Computed values

intermetallic SrAg$_{5}$ (P6/mmm, hexagonal), (11$\bar{2}$0)-plane biaxial strain: -3% by DFT (r2SCAN) -> DOS within ~0.2 eV of E$_{F}$ 0.391 states/eV per atom, energy difference ΔE with respect to the unstrained lattice 12.71 meV/atom, mean in-plane normal stress in the tension-positive convention -3.284 GPa